First-principles data

(111) cleavage through a layer of substitutional Sn on Cu sites in Cu (Fm-3m) (6.03 Sn atoms/nm² (1 per 3 primitive surface cells), charge-neutral supercell, cleaved between atomic layers 2.06 Å apart) was studied in r²SCAN (remark: not checked against measurements), where its relaxed work of separation (both faces together) equals 1.685 J/m².
(10-10) cleavage of Mg (P63/mmc) (cut across the 1.83 Å interlayer gap) was studied in r²SCAN (remark: not checked against measurements), where its relaxed work of separation (both faces together, in the 1×1 cell) equals 1.419 J/m², its rigid work of separation (both faces together, unrelaxed) equals 1.441 J/m², its peak traction (in rigid separation) equals 8.22 GPa, its opening at the peak traction equals 0.7 Å and its rigid work of separation per broken bond equals 0.24 eV.
Within HSE06 on r2SCAN geometries, cleavage on the (100) plane of Si2N2O (Cmc21) (sinoite structure, axes c < b < a, a cut that shares one atomic plane's atoms between the two sides, with O outermost on both sides) (remark: not checked against measurements; may depend on the slab's thickness; the clean faces are a reconstruction, which may need heat to form; the slab may have begun to change phase, so it may depend on the thickness) is found to have a relaxed work of separation (both faces together, in the 1×1 cell) of 4.37 J/m².
(100) cleavage through a layer of substitutional Si on Fe sites in Fe (Im-3m) (3.22 Si atoms/nm² (1 per 4 primitive surface cells), charge-neutral supercell, cleaved between atomic layers 1.39 Å apart) was studied in RPBE on rescaled PBEsol geometries (remark: not checked against measurements), where its relaxed work of separation (both faces together) equals 4.19 J/m².
Within r²SCAN, cleavage on the (11-20) plane of Ti2AlC (P63/mmc) (MAX-phase structure, cut between atomic planes 1.53 Å apart, with Ti, Al and C outermost on both sides) (remark: not checked against measurements; may depend on the slab's thickness; r2SCAN probably overstates the clean faces' magnetism) is found to have a relaxed work of separation (both faces together, in the 1×1 cell) of 5.01 J/m².
Cleavage on the (211) plane of SrO (Fm-3m) (cut between atomic planes 1.05 Å apart, with Sr and O outermost on both sides) was studied in r²SCAN (remark: not checked against measurements; may depend on the slab's thickness), where its relaxed work of separation (both faces together, in the 1×1 cell) equals 3.05 J/m².
(100) cleavage through a layer of substitutional Al on Mo sites in Mo (Im-3m) (2.52 Al atoms/nm² (1 per 4 primitive surface cells), charge-neutral supercell, cleaved between atomic layers 1.58 Å apart) was studied in r²SCAN (remark: not checked against measurements; r2SCAN probably overstates the clean faces' magnetism), where its relaxed work of separation (both faces together) equals 6.31 J/m².
(111) cleavage through a layer of substitutional Pd on Rh sites in Rh (Fm-3m) (4.0 Pd atoms/nm² (1 per 4 primitive surface cells), charge-neutral supercell, cleaved between atomic layers 2.19 Å apart) was studied in PBEsol on rescaled r2SCAN geometries (remark: not checked against measurements; may be of another magnetic state), where its relaxed work of separation (both faces together) equals 4.61 J/m².
Within r2SCAN+rVV10 on rescaled PBEsol geometries, (01-12) cleavage of Co (P63/mmc) (cut across the 0.97 Å interlayer gap) (remark: not checked against measurements) is found to have a relaxed work of separation (both faces together, in the 1×1 cell) of 5.96 J/m², a rigid work of separation (both faces together, unrelaxed) of 6.09 J/m² and a peak traction (in rigid separation, estimated at PBEsol's peak opening) of 33.8 GPa.
(001) cleavage of ZrO2 (P42/nmc) (tetragonal structure, cut between atomic planes 0.56 Å apart, O-terminated on both sides) was studied in r²SCAN (remark: not checked against measurements), where its relaxed work of separation (both faces together, in the 1×1 cell) equals 2.78 J/m², its rigid work of separation (both faces together, unrelaxed) equals 3.11 J/m², its peak traction (in rigid separation) equals 24.6 GPa, its opening at the peak traction equals 0.45 Å and its rigid work of separation per broken bond equals 0.63 eV.
Within r²SCAN, (0001) cleavage of CrSi2 (P6222) (C40-type structure, split across a 2.10 Å interlayer gap, exposing chromium and silicon on each face) (remark: not checked against measurements) is found to have a relaxed work of separation (both faces together, in the 1×1 cell) of 3.59 J/m², a rigid work of separation (both faces together, unrelaxed) of 3.79 J/m², a peak traction (in rigid separation) of 37.4 GPa, an opening at the peak traction of 0.45 Å and a rigid work of separation per broken bond of 0.65 eV.
Cleavage on the (111) plane of InP (F-43m) (cut between atomic planes 2.56 Å apart, with In outermost on one side and P on the other) was studied in HSE06 on r2SCAN geometries (remark: not checked against measurements; may depend on the slab's thickness), where its relaxed work of separation (both faces together, in the 1×1 cell) equals 2.68 J/m².
Within r2SCAN+rVV10 on r2SCAN geometries, (001) cleavage of NiGe (Pnma) (MnP structure type (b < a < c), cut across a 1.00 Å interplanar gap, symmetric Ge termination, reconstruction in a 5.31 Å × 6.91 Å cell) (remark: not checked against measurements) is found to have a relaxed work of separation (both faces together, for the lowest structure found in r2SCAN) of 3.53 J/m².
Within PBEsol on rescaled r2SCAN geometries, cleavage through a sheet of Ni on Al sites in the (111) plane of Al (Fm-3m) (3.63 Ni per nm² or 1 per 4 primitive cells of the plane, neutral cell, cut between atomic planes 2.30 Å apart) (remark: not checked against measurements) is found to have a relaxed work of separation (both faces together) of 2.06 J/m².
Within r²SCAN, decohesion at a (111) layer of interstitial hydrogen atoms in Ir (Fm-3m) (5.21 H atoms/nm² (1 per 3 primitive surface cells), charge-neutral supercell, cleaved between atomic layers 2.22 Å apart) (remark: not checked against measurements) is found to have a relaxed work of separation (both faces together) of 3.70 J/m².